{"compound": "KYO2", "space_group": "R-3m", "method": "DFT (r2SCAN)", "binding energy of a hydrogen-like donor [meV]": 103.39, "orbital radius of a hydrogen-like donor [Å]": 5.7, "static permittivity that screens a point charge": 12.8}
{"compound": "zinc orthophosphate (Zn3(PO4)2)", "space_group": "P-1", "method": "DFT (r2SCAN)", "binding energy of a hydrogen-like donor [meV]": 76.03, "orbital radius of a hydrogen-like donor [Å]": 8.8, "static permittivity that screens a point charge": 11.5}